formula; space group; case; method; remark; result
tetragonal yttrium dicarbide; -; -; RPBE + Boltzmann transport with electron-phonon scattering; the same calculation in r2SCAN missed its lab check on Hall coefficients for a constant mean free path; "normal Hall coefficient at 295 K (low field along a, negative for n-type conduction) -2.41 ×10⁻¹⁰ m³/C; low-field ordinary Hall coefficient RH at 295 K for B ∥ c -2.35 ×10⁻¹⁰ m³/C; ordinary RH at 295 K (low-field limit, directional average, negative if electron-like) -2.39 ×10⁻¹⁰ m³/C; μ_Hall (295 K, e-ph scattering only, from direction-averaged quantities) 14 cm² V⁻¹ s⁻¹"
Tl3Ca; Pm-3m, no. 221; DFT-r2SCAN optimised crystal structure; PBEsol + Boltzmann transport with a constant relaxation time; the same calculation in r2SCAN missed its lab check on Hall coefficients for a constant mean free path; ordinary RH at 295 K (low-field limit, negative if electron-like) -0.938 ×10⁻¹⁰ m³/C
AgPt5Si; P4/mmm, no. 123; DFT-r2SCAN optimised crystal structure; PBEsol + Boltzmann transport with a constant relaxation time; "the same calculation in r2SCAN missed its lab check on Hall coefficients for a constant mean free path; the mean Hall coefficient's sign depends on the scattering that is assumed; may not be converged"; "normal Hall coefficient at 295 K (low field along a, negative for n-type conduction) -0.385 ×10⁻¹⁰ m³/C; low-field ordinary Hall coefficient RH at 295 K for B ∥ c -1.14 ×10⁻¹⁰ m³/C; ordinary RH at 295 K (low-field limit, directional average, negative if electron-like) -0.636 ×10⁻¹⁰ m³/C"
Pt3Al; P4/mbm; r2SCAN structure; r2SCAN + Boltzmann transport with a constant relaxation time; "this method missed its lab check on Hall coefficients for a constant mean free path; the mean Hall coefficient's sign depends on the scattering that is assumed"; "normal Hall coefficient at 295 K (low field along a, negative for n-type conduction) 1.33 ×10⁻¹⁰ m³/C; low-field ordinary Hall coefficient RH at 295 K for B ∥ c 3.24 ×10⁻¹⁰ m³/C; ordinary RH at 295 K (low-field limit, directional average, negative if electron-like) 1.97 ×10⁻¹⁰ m³/C"
antiperovskite AlTi3N; -; DFT-r2SCAN optimised crystal structure; r2SCAN + Boltzmann transport with a constant relaxation time; "this method missed its lab check on Hall coefficients for a constant mean free path; the lattice has imaginary phonons at 295 K in one or more functionals"; ordinary RH at 295 K (low-field limit, negative if electron-like) 8.08 ×10⁻¹⁰ m³/C
rock-salt zirconium mononitride; -; DFT-r2SCAN optimised crystal structure; PBEsol + Boltzmann transport with a constant mean free path; the same calculation in r2SCAN missed its lab check; ordinary RH at 295 K (low-field limit, negative if electron-like) -1.23 ×10⁻¹⁰ m³/C
SnNi4Lu; F-43m, no. 216; DFT-r2SCAN optimised crystal structure; r2SCAN + Boltzmann transport with a constant mean free path; "this method missed its lab check; the bands' parts of the mean Hall coefficient nearly cancel, so unequal scattering could change even its sign"; ordinary RH at 295 K (low-field limit, negative if electron-like) 0.335 ×10⁻¹⁰ m³/C
Heusler InAg2Sc; -; DFT-r2SCAN optimised crystal structure; r2SCAN+SOC + Boltzmann transport with a constant relaxation time; "the same calculation in r2SCAN missed its lab check on Hall coefficients for a constant mean free path; the mean Hall coefficient's sign depends on the scattering that is assumed"; ordinary RH at 295 K (low-field limit, negative if electron-like) -0.461 ×10⁻¹⁰ m³/C
ReHfSi; P-62m, no. 189; DFT-r2SCAN optimised crystal structure; LAK + Boltzmann transport with a constant mean free path; "the same calculation in r2SCAN missed its lab check; so anisotropic that a polycrystal's value can lie far from the mean"; "normal Hall coefficient at 295 K (low field along a, negative for n-type conduction) 13.6 ×10⁻¹⁰ m³/C; low-field ordinary Hall coefficient RH at 295 K for B ∥ c 24.6 ×10⁻¹⁰ m³/C; ordinary RH at 295 K (low-field limit, directional average, negative if electron-like) 17.3 ×10⁻¹⁰ m³/C"
PdHf2; Fd-3m, no. 227; DFT-r2SCAN optimised crystal structure; PBEsol + Boltzmann transport with a constant relaxation time; "the same calculation in r2SCAN missed its lab check on Hall coefficients for a constant mean free path; it has a gap, or nearly one, in some functional, so may be no metal"; ordinary RH at 295 K (low-field limit, negative if electron-like) 5.56 ×10⁻¹⁰ m³/C
B2 osmium monosilicide; -; DFT-r2SCAN optimised crystal structure; LAK + Boltzmann transport with a constant mean free path; "the same calculation in r2SCAN missed its lab check; the mean Hall coefficient's sign depends on the scattering that is assumed"; ordinary RH at 295 K (low-field limit, negative if electron-like) -1.17 ×10⁻¹⁰ m³/C
Lu5Si3C; P63/mcm, no. 193; DFT-r2SCAN optimised crystal structure; HSE06 + Boltzmann transport with a constant mean free path; "the same calculation in r2SCAN missed its lab check; a component's sign depends on the scattering that is assumed; so anisotropic that a polycrystal's value can lie far from the mean"; "normal Hall coefficient at 295 K (low field along a, negative for n-type conduction) 13.5 ×10⁻¹⁰ m³/C; low-field ordinary Hall coefficient RH at 295 K for B ∥ c -11.1 ×10⁻¹⁰ m³/C; ordinary RH at 295 K (low-field limit, directional average, negative if electron-like) 5.29 ×10⁻¹⁰ m³/C"
FeScB4; Pbam, no. 55; structure optimized with r2SCAN, axes chosen so that b > a > c; HSE06 + Boltzmann transport with a constant relaxation time; "the same calculation in r2SCAN missed its lab check on Hall coefficients for a constant mean free path; a component's sign depends on the scattering that is assumed"; "normal Hall coefficient at 295 K (low field along a, negative for n-type conduction) -21.7 ×10⁻¹⁰ m³/C; ordinary Hall effect (OHE) coefficient in a weak b-axis magnetic field at 295 K (negative for electrons) -18.7 ×10⁻¹⁰ m³/C; low-field ordinary Hall coefficient RH at 295 K for B ∥ c -104 ×10⁻¹⁰ m³/C; ordinary RH at 295 K (low-field limit, directional average, negative if electron-like) -48.2 ×10⁻¹⁰ m³/C"
CuTlSe2; I-42d, no. 122; DFT-r2SCAN optimised crystal structure; HSE06 + Boltzmann transport with a constant relaxation time; "the same calculation in r2SCAN missed its lab check on Hall coefficients for a constant mean free path; its Fermi surface is small, so slight doping could change this greatly; it has a gap, or nearly one, in some functional, so may be no metal"; "normal Hall coefficient at 295 K (low field along a, negative for n-type conduction) -27500 ×10⁻¹⁰ m³/C; low-field ordinary Hall coefficient RH at 295 K for B ∥ c -30900 ×10⁻¹⁰ m³/C; ordinary RH at 295 K (low-field limit, directional average, negative if electron-like) -28600 ×10⁻¹⁰ m³/C"
Nb2CAs MAX phase; -; DFT-r2SCAN optimised crystal structure; r2SCAN+SOC + Boltzmann transport with a constant mean free path; the same calculation in r2SCAN missed its lab check; "normal Hall coefficient at 295 K (low field along a, negative for n-type conduction) -0.582 ×10⁻¹⁰ m³/C; low-field ordinary Hall coefficient RH at 295 K for B ∥ c -1.58 ×10⁻¹⁰ m³/C; ordinary RH at 295 K (low-field limit, directional average, negative if electron-like) -0.915 ×10⁻¹⁰ m³/C"
RhTe2; Pa-3; r2SCAN structure; HSE06 + Boltzmann transport with a constant relaxation time; the same calculation in r2SCAN missed its lab check on Hall coefficients for a constant mean free path; ordinary RH at 295 K (low-field limit, negative if electron-like) -3.01 ×10⁻¹⁰ m³/C